Ca5NbO6 [C2/m] | SevenNet-0 (machine-learned potential) | bulk modulus K 112 GPa
NaO2Br [P2_1/c], (010) facet, 17.0 Å thick | WC (remark: doubtful: it includes the strain energy of another functional's geometry) | specific surface energy 0.20 J m-2
Rh4Ti4AsP3 [P-43m] | vdW-DF3-opt2 | volume 15.9 Å3/atom
PdAu3In3Sn3 [P3m1], (11-20) surface, 4.4 Å film | DFT-r2SCAN | workfunction 4.23 eV
Zn2HgCd2S5 [Cm] | DFT-r2SCAN | a-axis length 13.28 Å | unit-cell edge length b 3.995 Å | cell parameter along the c axis 9.888 Å
B2 FeCo [Pm-3m], Al_Co, 1-in-16 replacement | DFT-r2SCAN (remark: doubtful: it includes the strain energy of another functional's geometry) | substitutional energy 0.48 eV
MgSc2Zn [P4/mmm], neutral O interstitial, 32-atom cell, from the pure elements | SevenNet-0 (machine-learned potential) | formation enthalpy -4.99 eV
ZnCdMg6O8 [C2/m], N_O (site 3 of 4), 6.25% N-doped | DFT-r2SCAN | a-axis length 20.03 Å | unit-cell edge length b 3.021 Å | cell parameter along the c axis 5.256 Å | mean dopant–neighbour distance over the 6 closest atoms 2.184 Å | relative change in volume per atom 0.614 %
Ga3Cu12Ge [Fmm2] | PET-OMAD-S (machine-learned potential) | polycrystalline transverse sound velocity 2.274 km s⁻¹ | Debye temperature Θ_D from the average sound velocity 331.6 K
MnCu2SiS4 [I-42m], (100) facet, 7.9 Å thick | PBEsol+DMFT | largest persistent d-electron local moment in the paramagnet 4.653 μ_B | largest instantaneous d-shell magnetic moment 4.691 μ_B
Te3As4 [R-3m], neutral v_As (6-fold site), 49-atom simulation cell | DFT (LDA) (remark: doubtful) | N(E) within ~0.4 eV of E_F 0.289 states/eV per atom
Zn2Ga2Al3 [C2/m] | DFT (LDA) | N(E) within ~0.2 eV of E_F 0.374 states/eV per atom
Mg4Rh2PtAu [R-3m], (10-10) surface, 3.8 Å film | DFT-r2SCAN | workfunction 3.76 eV
CuPt2Hf [I4/mmm] | PET-MAD-S 1.6 (machine-learned potential) | lowest q = 0 optical phonon frequency ν_opt (minus sign if imaginary) 111.4 cm⁻¹
In3Pd4CaSr2 [P-4m2], neutral v_Pd (site 2 of 3), 30-atom simulation cell | DFT-HSE06 | N(E) within ~0.4 eV of E_F 0.459 states/eV per atom
Zn6Hg4SeSTe8 [Cm] | DFT-r2SCAN | mean separation ⟨d⟩ between selenium and its 4 closest neighbors 2.640 Å | mean separation ⟨d⟩ between sulfur and its 4 closest neighbors 2.551 Å
Ti5Se4 [I4/m], (101) facet, 12.9 Å thick | DFT (LDA) | N(E) within ~0.2 eV of E_F 0.960 states/eV per atom
In5ZnPd6 [C2/m] | MACE-MPA-0 (machine-learned potential) | lowest q = 0 optical phonon frequency ν_opt (minus sign if imaginary) 48.76 cm⁻¹
PdMg3, (11-20) film, thickness ≈ 12 Å, Li substituted for the outermost Mg | DFT-r2SCAN (remark: doubtful) | N(E) within ~0.2 eV of E_F 0.404 states/eV per atom
CuO [P4_2/mmc], Co_Cu, 1-in-16 replacement | DFT-PBEsol | substitutional energy -0.41 eV
CsClF2 [C2/m], neutral Cl_i, 32-atom simulation cell | PBE0 (remark: doubtful) | theoretical largest spacing between adjacent energy levels near the Fermi level 3.266 eV
Zn3Hg2Se5 [Cm], neutral Zn_Hg (site 2 of 2), 30-atom simulation cell, with respect to the elemental phases | DFT-PBEsol | formation enthalpy -1.02 eV
GaCu2Mn [Fm-3m], (110) facet, 8.3 Å thick | BEEF-vdW | magnetization M 0.96 μ_B/atom
KBr3 [P-1], (001) facet, 21.0 Å thick | N12-SX | EA 4.04 eV